IrSi (No. 14) (biaxially strained by +2.4% in the (001) plane, cell otherwise fixed) was studied in DFT-PBEsol, where its DOS within ~0.2 eV of E_F equals 0.100 states/eV per atom, its strain energy per atom equals 27.26 meV per atom and its average in-plane stress (tensile positive) equals 12.47 GPa.
Within DFT-r2SCAN, CsCl-type MgY is found to have a DOS within ~0.2 eV of E_F of 1.133 states/eV per atom and a mean Fermi velocity ⟨v_F⟩ of 3.420 10⁵ m/s.
Within TM, 1T-NbSe₂ (No. 164) is found to have a DOS within ~0.2 eV of E_F of 0.606 states/eV per atom and a mean Fermi velocity ⟨v_F⟩ of 4.544 10⁵ m/s.
Within OFR2, Ge (Pm-3n) (remark: doubtful: the k-mesh, or the interpolation on it, may be too coarse) is found to have a DOS within ~0.2 eV of E_F of 0.481 states/eV per atom.